Computed values

non-crystalline In–Ga–Zn oxide with [In]:[Ga]:[Zn] = 4:2:3, In atom (bonded to 6 O at 2.16 to 2.24 Å), defect-free, quenched sample 3
functional: HSE06 on r²SCAN geometries
remark: such values missed their lab check, which had only other elements; a learned potential made the glass
¹¹⁵In NMR quadrupolar coupling parameter C_Q: -116 MHz

non-crystalline In–Ga–Zn oxide with [In]:[Ga]:[Zn] = 3:1:1, In atom (neighbours O at 2.05, 2.08, 2.11, 2.19 and 2.33 Å; nearest metal In at 3.17 Å; 2.08 Å from the defect) at an O vacancy (charge +2; the missing O was bonded to 1 In and 2 Ga; nearest metals Ga at 2.0 Å, In at 2.1 Å, Ga at 2.3 Å, Zn at 2.7 Å and In at 3.4 Å)
functional: HSE06 on r²SCAN geometries
remark: such values missed their lab check, which had only other elements; a learned potential made the glass; the sign means little, as η is near 1
¹¹⁵In NMR quadrupolar coupling parameter C_Q: -290 MHz
EFG asymmetry parameter η: 0.93

non-crystalline In–Ga–Zn oxide with [In]:[Ga]:[Zn] = 2:1:1, In atom (bonded to 5 O at 2.05 to 2.20 Å), defect-free, quenched sample 1
functional: r²SCAN
remark: such values missed their lab check, which had only other elements; a learned potential made the glass
¹¹⁵In NMR quadrupolar coupling parameter C_Q: 227 MHz
EFG asymmetry parameter η: 0.31

amorphous ternary oxide containing indium and zinc in a mole ratio of 5 to 1, In atom (bonded to 6 O; 3.91 Å from the defect) at interstitial H (charge -1; as a hydroxyl; nearest metals In at 2.6 Å, In at 2.7 Å, In at 2.8 Å, In at 2.9 Å and In at 2.9 Å)
functional: HSE06 on r²SCAN geometries
remark: such values missed their lab check, which had only other elements; a learned potential made the glass; it may ionize in a larger cell; metals trap two of the electrons, and in HSE06 such forms are almost never as stable as charge +1; includes a lasting rearrangement of the glass
¹¹⁵In NMR quadrupolar coupling parameter C_Q: 351 MHz

amorphous In-Ga-Zn oxide (In:Ga:Zn = 10:1:1), In atom (bonded to 5 O at 2.07 to 2.31 Å), defect-free, quenched sample 4
functional: r²SCAN with semicore states
remark: such values missed their lab check, which had only other elements; a learned potential made the glass
¹¹⁵In NMR quadrupolar coupling parameter C_Q: -175 MHz

non-crystalline In–Ga–Zn oxide with [In]:[Ga]:[Zn] = 1:1:2, In atom (bonded to 5 O; 2.51 Å from the defect) at interstitial H (charge -1; as a hydroxyl; nearest metals In at 2.5 Å, In at 2.6 Å, Zn at 2.6 Å, Zn at 2.8 Å and In at 2.9 Å)
functional: LAK on r²SCAN geometries
remark: such values missed their lab check, which had only other elements; a learned potential made the glass; metals trap two of the electrons, and in HSE06 such forms are almost never as stable as charge +1
¹¹⁵In NMR quadrupolar coupling parameter C_Q: 147 MHz

amorphous In-Ga-Zn oxide (In:Ga:Zn = 2:2:1), In atom (neighbours O at 2.09, 2.10 and 2.17 Å; H at 1.75 Å; nearest metal In at 3.42 Å; 1.75 Å from the defect) at interstitial H (charge -1; as H on metal; nearest metals In at 1.7 Å, In at 3.1 Å, In at 3.2 Å, Ga at 3.4 Å and Ga at 3.5 Å)
functional: HSE06 on r²SCAN geometries
remark: such values missed their lab check, which had only other elements; a learned potential made the glass; usually not the lowest form at this charge; includes a lasting rearrangement of the glass
¹¹⁵In NMR quadrupolar coupling parameter C_Q: -347 MHz
EFG asymmetry parameter η: 0.83

amorphous ternary oxide containing indium and gallium in a mole ratio of 3 to 1, In atom (bonded to 6 O; 2.76 Å from the defect) at interstitial H (charge -1; as a hydroxyl; nearest metals In at 2.6 Å, In at 2.6 Å, In at 2.6 Å, In at 2.8 Å and In at 3.1 Å)
functional: HSE06 on r²SCAN geometries
remark: such values missed their lab check, which had only other elements; a learned potential made the glass; it may ionize in a larger cell; metals trap two of the electrons, and in HSE06 such forms are almost never as stable as charge +1; includes a lasting rearrangement of the glass; the sign means little, as η is near 1
¹¹⁵In NMR quadrupolar coupling parameter C_Q: 135 MHz